Simulation summary

## cubic BAs (110) surface in F-43m, #216, 8.5 Å thick film
HSE03 results
electron affinity: 4.53 eV